Calculated properties

crystal; space group; system; functional; remark; result
HCN* → CN* + H* step on an Ir(111) surface pre-dosed with 6.8 CN per nm²; -; 1.03 nm² cell; rev-vdW-DF2; "this method missed its lab check on clean surfaces' barriers; the layer rearranges into a higher form than its reference, and a lower one may exist; the barrier may be too high, as the path starts above the reactants' lowest state; the search may have missed a lower arrangement of the layer"; reverse barrier referenced to the products adsorbed separately 0.60 eV
elementary step cyclo[C(CH3)(SiI2)CHCHCHCH]* → cyclo[C(CH3)(SiI)CHCHCHCH]* + I* on Si-terminated HfSi (210), axes b < c < a; -; -; rev-vdW-DF2; not checked against measurements; ΔE of reaction with adsorbates at infinite separation -0.20 eV
thermal NiAl ALD on the Al/Ni-terminated (110) face of NiAl with Ni(CO)4 in the first half-cycle and Al(CH3CH(CH2)CH3)3 in the second; -; doses: 10 Pa for 2 s then 100 Pa for 10 s, with 5 s purges; a mean-field microkinetic model on r2SCAN+rVV10//rev-vdW-DF2 (worse than guessing on published processes); "this model missed its lab check; growth from the precursor alone may be false; the model has no sink for the precursor's carbon, so any that stays limits growth; unlimited, CVD-like growth from an endless supply of gas, off the film's composition, with solid C favoured; not yet steady"; net Ni GPC at 400 °C 0.40 atoms/nm²
wurtzite GaN; P6_3mc, #186; P-P pair (PN–PN), charge +2, Cs symmetry, local vibrational mode: the highest of 4, mainly a stretch of Ga-P, in a phonon gap; PBEsol at r2SCAN's lattice; its lab check passed, but had no case like this; harmonic wavenumber 467 cm⁻¹